Calculated properties

## underdense amorphous InGaZnO4 of density 5.24 g/cm³, In atom (bonded to 6 O; 2.99 Å from the defect) at interstitial H (charge -1; as a hydroxyl; nearest metals Zn at 2.4 Å, In at 2.6 Å, In at 3.0 Å, Ga at 3.2 Å and Ga at 3.2 Å)
LAK on r²SCAN geometries results
remark: such values missed their lab check, which had only other elements; a learned potential made the glass; metals trap two of the electrons, and in HSE06 such forms are almost never as stable as charge +1; includes a lasting rearrangement of the glass
¹¹⁵In nuclear quadrupole coupling constant (C_Q): -305 MHz